Simulation summary

Y3Ag3Si2Ge (space group P-62m), (10-10) surface, 12.1 Å film / r²SCAN / surface energy 1.56 J/m2
La3Rh4Ga2 (space group C2/m, no. 12) / MS-B86bl / density of states within about 0.4 eV of the Fermi level 0.604 states/eV per atom
Ba2CuSi2O7 (space group P-421m, no. 113), Sb_{Si}, 1 in 8 / r²SCAN / lattice constant a 8.384 Å / lattice constant c 5.342 Å / mean distance from the doped site to its 4 nearest neighbours 1.879 Å / change in volume per atom 2.457 %
TiNb3Co4Si4 (space group Pm, no. 6) / MACE-MPA-0 (machine-learned potential) / shear modulus (Hill average) 55.06 GPa / Young's modulus (Hill average) 147.2 GPa / highest zone-centre vibration of the computed cell 315.5 cm⁻¹ / energy of mixing from NbCoSi and TiCoSi in the R-3m structure 10.39 meV/atom / Poisson's ratio (Hill average) 0.337 / longitudinal speed of sound in a polycrystal 5.982 km/s
α-SrSiO3 (space group C2/c, no. 15) / WC (remark: doubtful: it includes the strain energy of another functional's geometry) / formation energy -3.22 eV/atom; vs experiment: formation enthalpy -371.2 kcal/mol (single crystal, 298 K)
W5Mo (space group P4/mmm, no. 123) / PET-OMAD-S (machine-learned potential) / volume 15.6 Å³/atom
Sr2SnO4 (space group Cmce) / MACE-MPA-0 (machine-learned potential) / volume 15.3 Å³/atom
Y3N2 (space group R-3m, no. 166), C_{i}⁰, 35-atom cell / r²SCAN-L / density of states within about 0.4 eV of the Fermi level 0.524 states/eV per atom
gamma-InSe, freestanding sheet, 2 layers / r²SCAN+D4 / cleavage energy 0.20 J/m2
HfMoO4 (110) surface (space group I41/amd, no. 141), 3.5 Å film / HISS / ionization energy 5.28 eV
ZnVF5 (space group C2/c) / r²SCAN / largest spin moment on one atom 1.631 μB
Sc3IrGa5 (space group P-62m, no. 189) / r²SCAN (remark: doubtful) / density of states within about 0.2 eV of the Fermi level 0.316 states/eV per atom
BaAuGa2 (space group R-3m, no. 166) / PET-OMat-S (machine-learned potential) (remark: without LO-TO splitting) / highest zone-center phonon frequency 147 cm-1
MgLaIrGe2 (space group I-4m2), (100) surface, 6.2 Å film / HSE06 / work function 3.59 eV
Na2AlGaP2H2 (space group Cm, no. 8) / HSE06 (remark: doubtful: it includes the strain energy of another functional's geometry) / energy of mixing from NaAlPH and NaGaPH in the P63mc structure 1.212 meV/atom
Hf4AlC2Te (space group P-6m2), neutral Hf vacancy (site 1 of 2), 32-atom cell, from the pure elements / r²SCAN / formation energy 3.48 eV